{"formula": "V3MoN4", "sg": "P-6m2", "xc": "PBEsol+DMFT", "largest lasting moment of a d shell in the paramagnet [μB]": 0.080, "largest instantaneous moment of a d shell [μB]": 1.672, "mass enhancement of the quasiparticles": 1.198}
{"formula": "B11 TiAu", "sg": "P4/nmm", "xc": "PBEsol+DMFT", "largest lasting moment of a d shell in the paramagnet [μB]": 0.055, "largest instantaneous moment of a d shell [μB]": 1.657, "mass enhancement of the quasiparticles": 1.147}